crystal  system  method  remark  lg(k/s⁻¹) for the reaction starting from the adsorbed state, 250 °C
non-crystalline HfO2 with 6.7 surface OH groups per square nanometer  reaction HfCl4 → HfCl3* + Cl* at a full inhibitor layer of dichlorodimethylsilane (bound by SiMe2Cl2 + H* → SiC2H6Cl* + HCl; 3.3 per nm²), less one molecule per cell,, A = 1.19 nm², P = 10 Pa  transition-state theory on optB88-vdW//r²SCAN+rVV10  not checked against measurements; an unconfirmed saddle; one patch of a glass that a learned potential made; with estimated vibrations  -0.2
a-SiO2 (F coverage: 4.1 nm⁻²)  reaction F* + MoOCl4 → MoOFCl4* (bound by one of its O in the place of that F), A = 1.45 nm², P = 10 Pa  transition-state theory on optB88-vdW//r²SCAN+rVV10  r2SCAN+rVV10 missed its lab check on sticking probabilities; one patch of a glass that a learned potential made; the slab has a lower form; with estimated vibrations  -2.0
Ru(0001) at full monolayer H* coverage on fcc sites  reaction Hf(NMe2)4 → Hf(NMe2)3* + NMe2* (Hf(NMe2)4 = tetrakis(dimethylamido)hafnium), A = 1.01 nm², P = 10 Pa  transition-state theory on optB88-vdW//r²SCAN+rVV10  r2SCAN+rVV10 missed its lab check on sticking probabilities; another reaction may be faster; from a constrained structure, not a true saddle; with estimated vibrations  6.8
pristine W(110)  reaction Hf(NMe2)4 → C8H23HfN4* + H* (by C-H scission; Hf(NMe2)4 = tetrakis(dimethylamido)hafnium) at a full inhibitor layer of aniline (bound by aniline → C6H6N* + ½ H2; 2.7 per nm²), less one molecule per cell,, A = 1.48 nm², P = 10 Pa  transition-state theory on optB88-vdW//r²SCAN+rVV10  not checked against measurements; with estimated vibrations  2.5